{"formula": "Sr4Cu3In", "sg": "Pmm2", "xc": "r²SCAN", "unscreened Drude plasma energy [eV]": 3.32, "minimum unscreened ħω_p over polarizations [eV]": 2.32, "lowest plasmon excitation energy [eV]": 9.64, "plasmonic FOM (−Re ε/Im ε) at 633 nm": 0.94, "fraction of incident sunlight absorbed by an opaque specimen [%]": 35, "light transmittance τ_v of a 10 nm layer [%]": 49}
{"formula": "Rb3U3GeSe8", "sg": "R-3m", "xc": "r2SCAN+rVV10", "principal EFG component V_zz at the Rb site [×10²¹ V/m²]": -4.81, "Rb-site field-gradient asymmetry parameter": 0.56, "size of the Rb NMR quadrupolar coupling C_Q [MHz]": 15.5, "highest-frequency Rb NQR line [MHz]": 8.16, "principal EFG component V_zz at the Ge site [×10²¹ V/m²]": -2.27, "Ge-site field-gradient asymmetry parameter": 0.00}
{"formula": "Ni2Pt3Cu4", "sg": "C2/m", "xc": "r²SCAN", "electronic density of states N(E_F) with SO coupling [per eV per atom]": 0.65, "cohesive energy including spin-orbit coupling [eV atom⁻¹]": 4.55}
{"formula": "LaCo3O6", "sg": "C2/m", "xc": "r2SCAN+U", "slope of E_g versus pressure [meV/GPa]": 6.0, "computed derivative of the band gap with respect to ln V [eV]": -0.98, "computed direct band gap deformation potential ∂E_g,dir/∂ln V [eV]": -0.64, "B [GPa]": 162}
{"formula": "Li4Sc3NpTe8", "sg": "R-3m", "xc": "r2SCAN+rVV10", "net magnetic moment μ [μ_B/atom]": 0.25}
{"formula": "La3MoN5", "sg": "I4/mcm", "xc": "r2SCAN shifted to the HSE06 gap", "refractive index n (λ → ∞)": 2.91, "ε_inf": 8.46, "index of refraction n for 589 nm light": 3.30, "optical birefringence (λ → ∞)": 0.096, "Δn at 589 nm": 0.248, "lowest photon energy with direct absorption coefficient α_dir ≥ 1 μm⁻¹ [eV]": 2.13}
{"formula": "Sr3Pt4Sb4", "sg": "Immm", "xc": "r2SCAN+rVV10", "electronic density of states N(E_F) with SO coupling [per eV per atom]": 0.33}
{"formula": "C15H18INO", "sg": "P-1", "xc": "r2SCAN+rVV10", "computed direct band gap with SOC [eV]": 3.23}
{"formula": "Ho5Si3B", "sg": "P63/mcm", "xc": "r²SCAN", "mean atomic volume [A^3/atom]": 21.8}
{"formula": "Mg2Ir3PtGe4", "sg": "P-4m2", "xc": "r²SCAN", "platinum 5d density of states at the Fermi energy per eV per platinum atom": 0.22, "iridium 5d density of states at the Fermi energy per eV per iridium atom": 0.49, "germanium 4s density of states at the Fermi energy per eV per germanium atom": 0.045, "germanium 4p density of states at the Fermi energy per eV per germanium atom": 0.36}
{"formula": "Cu12Mo3O16(SO4)5", "sg": "Pm", "xc": "r2SCAN+U", "d_NN(S–O) [Å]": 1.47, "d_NN(Mo–O) [Å]": 1.73, "d_NN(Cu–O) [Å]": 1.87}
{"formula": "Cu2AgAu", "sg": "Fm-3m", "xc": "r²SCAN", "avg. Bader charge (Cu) [e]": 0.27, "avg. Bader charge (Ag) [e]": 0.00, "avg. Bader charge (Au) [e]": -0.54}